Simulation summary

With SOGGA, we obtain for Y3MoSe6 (R-3) (remark: doubtful) a net magnetic moment of 0.24 μB per atom.

Calculations on hexagonal Ba2TlPCl2 (No. 187) with PBE0@PBE yield a calculated smallest direct gap of 2.038 eV.

With GGA-PBEsol, we obtain for hexagonal YNi4B (No. 191) a volume of 12.0 Å³ per atom.

Calculations on Ti5Pd2 (I4/mmm) with r²SCAN yield a density of states within about 0.2 eV of the Fermi level of 1.142 states/eV per atom.

Calculations on monoclinic Tl4SSe (No. 12) (-0.8% (010) biaxial strain) with DFT-LDA yield a density of states within about 0.2 eV of the Fermi level of 0.101 states/eV per atom.

Calculations on IrTl2BiO8 (Cmmm) with AM05 yield a density of states within about 0.4 eV of the Fermi level of 0.327 states/eV per atom, a spin polarisation near the Fermi level of 16.75 % and a largest spin moment on one atom of 0.466 μB.

Calculations on LiNbO3-type ZnGeO3 (R3c) (at 3 GPa) with r²SCAN yield a mean electron effective mass of 0.26 electron masses.

As measured, unstrained SrO2 (tetragonal, I4/mmm) has a density of 4.7 g/cm³. With GGA-PBEsol, we obtain for orthorhombic SrO2 (No. 62) (+1.6% (001) biaxial strain) a lattice constant a of 8.312 Å, a lattice constant b of 4.946 Å, a lattice constant c of 5.031 Å, a density of 3.842 g/cm³, a mean distance to the nearest neighbour of 1.820 Å and a shortest distance from O to its first shell of neighbours of 1.487 Å.

With SOGGA, we obtain for rhombohedral Ba2SrV2O8 (No. 166) a mean electron effective mass of 1.74 electron masses.

Calculations on trigonal Hf3TaS2Se4Te2 (No. 156) with rev-vdW-DF2 yield a volume of 24.5 Å³ per atom.

Calculations on hexagonal Cu6InSn (No. 187) (+0.75% (0001) biaxial strain) with optPBE-vdW yield a volume of 14.9 Å³ per atom.

With r2SCAN+rVV10, we obtain for trigonal Ga3AlSe3S (No. 156) an onset of strong absorption (10 per μm) of 3.141 eV, a reflectance at 589 nm of 23.75 %, a refractive index at 589 nm of 2.901, an extinction coefficient at 589 nm of 0.037, a refractive index at 193 nm of 1.931 and an extinction coefficient at 193 nm of 2.212.

With MACE-MPA-0 (machine-learned potential), we obtain for orthorhombic MgAsP (No. 21) a volume of 22.8 Å³ per atom.

With rev-vdW-DF2, we obtain for rhombohedral Nb2CSe2 (No. 166) (-1% (0001) biaxial strain) an energy relative to the unstrained cell of 3.158 meV/atom and a mean in-plane stress, positive in tension of -2.856 GPa.

With rVV10, we obtain for monoclinic C2H12Ga2N2 (No. 14) ([001], [010] shear strain component = +2.25%) a mean electron effective mass of 1.00 electron masses.

With OFR2, we obtain for Sc4FeAl3 (P4/mmm) (+1.6% biaxial strain in the (001) plane) a density of states within about 0.2 eV of the Fermi level of 0.344 states/eV per atom and a mean in-plane stress, positive in tension of 1.675 GPa.

With LAK, we obtain for PbCd3S3Se (R3m) a calculated band gap of 1.58 eV.

Calculations on tetragonal V2TaMn3 (No. 123) with MACE-MPA-0 (machine-learned potential) yield an elastic constant C44 of 64.55 GPa, a Poisson's ratio (Hill average) of 0.345, a longitudinal speed of sound in a polycrystal of 6.122 km/s, a transverse speed of sound in a polycrystal of 2.977 km/s and an elastic Debye temperature of 425.2 K.

Calculations on tetragonal K2LiAg3V2O8 (No. 81) (+2% (001) biaxial strain) with r²SCAN yield a volume of 14.7 Å³ per atom.

With AM05, we obtain for BaTiSe3 (P4mm) a density of states within about 0.2 eV of the Fermi level of 0.245 states/eV per atom.

With SevenNet-0 (machine-learned potential), we obtain for Ba2BiNbO6 (P-1) a volume of 16.3 Å³ per atom.

With SevenNet-0 (machine-learned potential), we obtain for TlAu2PO4 (I-42m) a volume of 15.8 Å³ per atom.

With r²SCAN, we obtain for orthorhombic MnCu2 (No. 63) a formation energy of -0.05 eV per atom.

Calculations on orthorhombic CuCoSnSe4 (No. 74) (+3% (001) biaxial strain) with PET-OMAD-S (machine-learned potential) yield a volume of 20.9 Å³ per atom.

With GLLB-SC, we obtain for monoclinic C4H7BrClNS2 (No. 9) (under an applied pressure of 1 GPa) a calculated band gap of 4.10 eV.

With revTPSS, we obtain for beta-NbPt3 a density of states within about 0.4 eV of the Fermi level of 0.517 states/eV per atom.

Calculations on trigonal Ni2AuSn2 (No. 156) with r²SCAN yield a lattice constant a of 4.290 Å, a lattice constant c of 5.315 Å, a density of 10.81 g/cm³ and a mean distance to the nearest neighbour of 2.581 Å.

Calculations on TiIr2B4 (Immm) (on the lattice of TiCo2B4) with r²SCAN yield a mean distance to the nearest neighbour of 1.895 Å and a mean distance from the Ir site to its 7 nearest neighbours of 2.160 Å.

Experiment gives Ni3Ge (Pm-3m) a C11 of 263 GPa (L12) and a C12 of 143 GPa (L12). With DFT-LDA, we obtain for L12 Ni3Ge (No. 221) a density of states within about 0.2 eV of the Fermi level of 0.556 states/eV per atom, a mean Fermi velocity of 1.501 10⁵ m/s, a shear modulus (Hill average) of 105.0 GPa, a Young's modulus (Hill average) of 275.5 GPa, an elastic constant C11 of 351.3 GPa and an elastic constant C12 of 191.2 GPa.

With PET-OMat-S (machine-learned potential), we obtain for orthorhombic KNaCu2S2 (No. 51) (Cm ordering, 57% unlike pairs) a shear modulus (Hill average) of 23.93 GPa, a Young's modulus (Hill average) of 61.17 GPa, a highest zone-centre vibration of the computed cell of 323.0 cm⁻¹, an energy relative to the Imm2 order of -0.253 meV/atom, a Poisson's ratio (Hill average) of 0.278 and a longitudinal speed of sound in a polycrystal of 4.746 km/s.

Calculations on cubic C4H12Br4FeP (No. 216) with r2SCAN+rVV10 yield a net magnetic moment of 0.23 μB per atom.

With N12, we obtain for orthorhombic In3GaAs2Sb2 (No. 38) (biaxially strained by +2% in the (010) plane, cell otherwise fixed) an energy relative to the unstrained cell of 7.811 meV/atom and a mean in-plane stress, positive in tension of 2.066 GPa.